r2SCAN predicts that MgPd₂Al₃ (space group P6/mmm) has a mean Bader basin volume (Mg) of 7.0 Å³, a mean Bader basin volume (Pd) of 30.6 Å³ and a mean Bader basin volume (Al) of 10.8 Å³. r2SCAN predicts that K3Li2F6 (space group Fmmm) has a spin polarisation of current of -100 %.